reaction HCl* → Cl* + H* on Al-terminated θ-CuAl2(001) precovered with 5.5 Cl per nm², 1.46 nm² surface supercell
functional: rev-vdW-DF2
Cl-H distance in the transition state (breaking bond): 1.41 Å
magnitude of the transition state's imaginary frequency (rigid slab): 139 cm-1
net Bader charge on the adsorbate in the transition state: -0.27 e
zero-point correction to the forward barrier: -0.06 eV

bare W(110) surface, reaction PhPO3H2 → C6H6O3P* + H* (by C-H scission; PhPO3H2 = phenylphosphonic acid), surface cell area 1.13 nm², p = 10 Pa
functional: transition-state theory on rev-vdW-DF2//r²SCAN+rVV10
remark: this method missed its lab check on sticking probabilities; with estimated vibrations
log10 of the rate constant of the reaction from the adsorbed state in s⁻¹ (250 °C): 5.2

CH3C(CH3)NH adsorbed on the N/Ti-terminated TiN(100) surface
functional: rev-vdW-DF2
remark: this method missed its lab check
adsorption energy (negative if bound): -1.04 eV
formation energy (against CH4(g), NH3(g) and H2(g)): 2.09 eV

Mn + Sr system (two neutral atoms in free space), pair energy minus the sum of the isolated-atom energies, lowest state found
functional: scalar-relativistic PBE0
remark: not checked against measurements
interaction energy (0.6 Å apart): 887.5 eV
interaction energy (0.7 Å apart): 523.6 eV
interaction energy (0.8 Å apart): 306.4 eV
interaction energy (0.9 Å apart): 182.3 eV
interaction energy (1 Å apart): 113.2 eV
interaction energy (1.1 Å apart): 71.16 eV

amorphous In-Ga-Zn oxide (In:Ga:Zn = 2:1:2), O atom (bonded to 1 In, 1 Ga and 1 Zn; 2.47 Å from the defect) at an O vacancy (charge 0; the missing O was bonded to 2 In and 2 Zn; nearest metals Zn at 1.8 Å, In at 1.9 Å, Zn at 2.2 Å, In at 2.5 Å and In at 2.9 Å)
functional: DFT (r2SCAN)
remark: such values missed their lab check; a learned potential made the glass; it may ionize in a larger cell
quadrupole coupling C_Q of ¹⁷O: -2.51 MHz
field-gradient asymmetry η: 0.82

the (21-32) twin boundary in WC-type WC
functional: DFT (PBEsol)
remark: not checked against measurements
grain boundary energy: 3.677 J/m²

(2×1)-reconstructed Si0.5Ge0.5(100) with each dimer atom capped by one H, reaction Si-H* + Ge2H6 → Si-GeH2(GeH3)* + H2, 1.22 nm² surface unit cell
functional: ωB97M-V//r²SCAN+rVV10
remark: not checked against measurements; one random arrangement of the alloy
reaction energy (from the separated reactants to the adsorbed products): -0.54 eV
reaction energy (from the separated reactants to the separated products): -0.47 eV
desorption energy of the gaseous product: 0.08 eV

polar orthorhombic (Pca21) HfO2 with La on 12.5% of the cation sites and compensating vacancies on 3.12% of the O sites, (001) film, equibiaxial strain 0%, one SQS realization, cell contents Hf28La4O62
functional: DFT (r2SCAN)
remark: not checked against measurements
lattice constant a: 5.289 Å
lattice constant b: 5.107 Å
lattice constant c: 5.157 Å

Si-terminated NiSi2(111) slab with Sn substituted at one Si site 4.6 Å below the surface
functional: BEEF-vdW on rescaled rev-vdW-DF2 geometries
remark: the same calculation in rev-vdW-DF2 missed its lab check on pure metals
substitution energy (Sn taken from solid α-Sn, Si returned to solid Si): 1.26 eV

Rh(111) with 1.0×10¹⁴ Br/cm² on its terrace, etch step *RhBr2 + *Br → RhBr3(g) (the Rh is an adatom, and takes Br from the terrace), surface unit cell of 0.99 nm²
functional: RPBE//r²SCAN+rVV10
remark: not checked against measurements; its electronic state is in doubt; r2SCAN+rVV10's magnetism here may be an artefact; the open-shell product is less sure
reaction energy (to the separated products): 3.59 eV
desorption energy of the gaseous product (from its lowest adsorbed form found): 3.38 eV

Si-terminated IrSi(011) slab with Cu substituted at one Si site 2.7 Å below the surface, indexed with b < a < c
functional: rev-vdW-DF2
height of Cu above the clean surface's top atoms: -2.59 Å
displacement of Cu from the lattice site: 0.11 Å
distance from Cu to the nearest Ir: 2.50 Å
distance from Cu to the nearest Si: 2.73 Å
Bader charge of Cu: 0.23 e
largest displacement of a host atom: 0.20 Å

Rh(CH3CH(CH2)CH3)(PF3)2* on Al–Rh-terminated RhAl(110)
functional: rev-vdW-DF2
net Bader charge on the adsorbate: -0.81 e
work function change on adsorption (one adsorbate per 1.77 nm²): 0.05 eV
highest harmonic wavenumber of the adsorbate: 3003 cm-1

α-cristobalite SiO2 (101) with silanol number αOH = 4.9 nm⁻² (single silanols), C atom (bonded to 2 H and 2 C; one of 2 alike) of intact adsorbed Mg(EtCp)2, surface coverage 0.61 nm⁻²
functional: r²SCAN ΔSCF on r²SCAN+rVV10 geometries
remark: its lab check passed, but had no case like this
core-level C 1s binding energy (from the vacuum level of the adsorbate-free surface, calibrated to one measured line): 289.64 eV

gaseous SeO2, name: selenium dioxide
functional: ωB97M-V//ωB97X-D3(BJ)
Se 4p share of the extra electron's orbital in the relaxed anion: 51 %
O 2p share of the extra electron's orbital in the relaxed anion: 46 %
root-mean-square radius of the extra electron's orbital in the relaxed anion: 1.6 Å

MFM capacitor at V = 0 (film: Pca21 ZrO2 (001), both electrodes: Pt (111)), thickness 8 cation planes, fcc-Pt strained in plane to the ferroelectric, atomically sharp interfaces, monodomain, polarization with respect to the cubic fluorite phase
functional: r²SCAN+rVV10
remark: not checked against measurements
mean out-of-plane polar cation-anion offset in the bulk: 0.29 Å

OH-terminated amorphous Al2O3 (7.2 OH nm⁻²), reaction O-H* + Mo(PhEt)2 → O-Mo(PhEt)(PhEt·H)* (Mo(PhEt)2 = bis(ethylbenzene)molybdenum) at a full inhibitor layer of acetylacetone (enol) (bound by Hacac + OH* → C5H7O2* + H2O; 3.6 per nm²), less one molecule per cell,, 1.11 nm² surface unit cell
functional: r²SCAN+rVV10
remark: an unconfirmed saddle; one patch of a glass that a learned potential made; the slab has a lower form
reacting H-C distance at the transition state: 1.34 Å
reacting Mo-O distance at the transition state: 2.08 Å
reacting O-H distance at the transition state: 1.36 Å
reacting Mo-C distance at the transition state: 2.23 Å

H-capped Si(111) (one H per first-layer Si) functionalized with 0.9 F per nm² by displacement of H, recoil ejection of SiF from the surface, one run with SiF recoiling as a unit at an initial 8.119 eV along the outward normal, bound to the surface by 3 Si–Si bonds, its Si starting 1.63 Å below the uppermost atom, 1.15 nm² supercell at 0 K
functional: r²SCAN molecular dynamics
kinetic energy of the SiF along the normal (at 10.3 fs): 6.93 eV
kinetic energy of the SiF along the normal (at 19.3 fs): 4.92 eV
kinetic energy of the SiF along the normal (at 32.8 fs): 2.72 eV
kinetic energy of the SiF along the normal (at 49.3 fs): 1.87 eV
kinetic energy of the SiF along the normal (at 68.8 fs): 1.29 eV
kinetic energy of the SiF along the normal (at 92.8 fs): 0.87 eV

NO on hydroxyl-covered rutile SnO2 (110) with μ1-OH and bridging OH densities of 4.7 and 4.7 nm⁻², respectively, molecular adsorption, coverage 0.78 nm⁻²
functional: r²SCAN+rVV10
remark: the gap nearly closes, so it's sensitive to the cell and method
deformation energy of the surface: 0.02 eV
deformation energy of the adsorbate: 0.00 eV
interaction energy of the deformed adsorbate and surface: -0.24 eV
nonlocal dispersion term of the adsorption energy: -0.11 eV
zero-point energy change on adsorption: 0.02 eV
highest harmonic wavenumber of the adsorbate: 1846 cm-1

hydrogenated amorphous silicon carbonitride (SiCN:H) with 21% H (modelled as Si46N32C26H28), reaction Si-N + NH3 → Si-NH2 + H-N of one molecule with one Si-N bond, at one 1.81 Å bond picked as typical, with the attacked Si bonded to 3 N and 1 C, and the leaving N to 3 Si at angles of 113° and 121° to the bond
functional: r²SCAN on r²SCAN+rVV10 geometries
remark: not checked against measurements; the glass is a bond-switching model; this glass's gap and easiest reactions may be those of defects
energy of the molecule beside the bond before it reacts (relative to the free gas and the empty glass): 0.50 eV

In-Ga-Zn oxide (amorphous, 10:1:1 metal atomic ratio), In atom (neighbours O at 2.05, 2.08 and 2.08 Å; nearest metal In at 3.21 Å; 3.77 Å from the defect) with the most spin in its sphere at an O vacancy holding one H (charge 0; as H on metal; the missing O was bonded to 3 In; nearest metals In at 2.1 Å, In at 2.1 Å, In at 3.1 Å, In at 3.7 Å and Ga at 3.7 Å)
functional: DFT (r2SCAN)
remark: not checked against measurements; a learned potential made the glass; it may ionize in a larger cell; this method's Ga and In couplings were 30 to 70% too small in two measured radicals; the isotropic part lacks core polarization; this form is never the stable one in HSE06
isotropic ¹¹⁵In hyperfine coupling: 4780 MHz
principal ¹¹⁵In hyperfine value (smallest in size): 4713 MHz
principal ¹¹⁵In hyperfine value (middle in size): 4715 MHz
principal ¹¹⁵In hyperfine value (largest in size): 4911 MHz

polar orthorhombic (Pca21) Hf0.5Zr0.5O2 with Y on 6.25% of the cation sites and compensating vacancies on 1.56% of the O sites, (001) film at +1% biaxial strain, one quasi-random Hf15Zr15Y2O63 cell, uniform polarization reversal with oxygen crossing the cation planes, through Pbcm
functional: DFT-LDA
remark: the same calculation in r2SCAN+rVV10 missed its lab check; real films switch at far lower fields
intrinsic coercive field from the path's steepest slope (forward): 17.3 MV/cm
intrinsic coercive field from the path's steepest slope (backward): 16.5 MV/cm

amorphous InGaZnO4, O atom (neighbours Ga at 1.90 Å (which has 5 O), In at 2.09 Å (6 O), In at 2.10 Å (5 O); 2.55 Å from the defect) at an O vacancy (charge +2; the missing O was bonded to 2 In and 1 Zn; nearest metals Zn at 2.1 Å, In at 2.2 Å, In at 2.4 Å, Ga at 3.1 Å and Ga at 3.4 Å)
functional: DFT (r2SCAN)
remark: such values missed their lab check; a learned potential made the glass
quadrupole coupling C_Q of ¹⁷O: 4.28 MHz
field-gradient asymmetry η: 0.83

gaseous Ni(O2CH), name: (formato)nickel
functional: ωB97M-V//ωB97X-D3(BJ)
remark: not checked against measurements
vertical ionization energy: 8.48 eV
adiabatic ionization energy: 8.32 eV

amorphous Ta2O5 with 4.7 OH per nm², 3-hexyne adsorbed, 1.27 nm² cell, gas at 10 Pa
functional: transition-state theory on r²SCAN+rVV10
remark: not checked against measurements; one patch of a glass that a learned potential made; the slab has a lower form
log10 of the equilibrium fractional coverage by the intact molecule, ignoring reactions (250 °C): -4.2

single-electron reduction of the [Co(OH)2(H2O)4]⁺ cation to its neutral form in water
functional: PBE0-D3(BJ)/SMD//B3LYP-D4 with no outer waters and a literature proton hydration energy
remark: the same calculation in ωB97M-V/SMD missed its lab check; the method's mean absolute error on like measurements is 0.38 V
standard reduction potential vs SHE: 1.23 V

gaseous ReMe, name: methylrhenium
functional: binary-encounter-Bethe (BEB) theory on Hartree-Fock orbitals with an ωB97M-V threshold
remark: not checked against measurements; Hartree-Fock's electronic state may differ from DFT's
total electron-impact ionization cross section at 50 eV: 8.77 Å²
total electron-impact ionization cross section at 70 eV: 8.88 Å²
total electron-impact ionization cross section at 100 eV: 8.42 Å²
total electron-impact ionization cross section at 200 eV: 6.52 Å²
total electron-impact ionization cross section at 500 eV: 3.79 Å²
total electron-impact ionization cross section at 1000 eV: 2.29 Å²

single Ni atom adsorbed on clean GaAs(110), not restricted to non-reactive adsorption
functional: HSE06+D3(BJ)//r²SCAN+rVV10
remark: the same calculation in r2SCAN+rVV10 missed its lab check; an atom lies within the surface; it reacts with the surface, and a lower structure may well be missing
binding energy against the free atom (positive if bound): 2.92 eV

CCHCH2O_ads on cobalt (0001)
functional: rev-vdW-DF2
remark: this method missed its lab check
formation energy (against CH4(g), H2O(g) and H2(g)): 3.22 eV

indium(III) phosphide (InP) [#216], 1/6[11-2](111) slip, glide set, electron-doped to 10×10²⁰ e⁻/cm³
functional: DFT (r2SCAN)
slip vector length: 2.412 Å

gaseous WS, name: tungsten monosulfide
functional: PBE0-D3(BJ)//ωB97X-D3(BJ)
remark: a ground state's spin is unsure
electronic energy of the quintet relative to the triplet: -0.15 eV

aqueous Si-Si bond oxidation reaction SiH2(OH)-Si(OH)3 + H2O2 (cluster model of silicon), 3 more waters included explicitly, 1 mol dm⁻³ etchant, oxidation proceeds stepwise
functional: ωB97M-V/SMD//B3LYP-D4
remark: this method missed its lab check
gas-phase electronic part of the Gibbs energy barrier at 25 °C: -37.1 kJ/mol
continuum solvation part of the Gibbs energy barrier at 25 °C: 58.9 kJ/mol
zero-point part of the Gibbs energy barrier at 25 °C: 5.8 kJ/mol
thermal enthalpy part of the Gibbs energy barrier at 25 °C: -5.4 kJ/mol
entropic (-TΔS) part of the Gibbs energy barrier at 25 °C: 64.1 kJ/mol

otherwise H-covered Ge(110), reaction SiH3Cl(g) → SiH2Cl* + H* (dissociative adsorption) at two bonded surface atoms (bare Ge and bare Ge), 1.36 nm² cell
functional: r²SCAN+rVV10
Si-Ge distance at the transition state (a bond that the reaction forms): 2.68 Å
H-Ge distance at the transition state (a bond that the reaction forms): 1.66 Å
Si-H distance at the transition state (a bond that the reaction breaks): 1.79 Å
lower bound on the transition state's imaginary frequency: 134 cm-1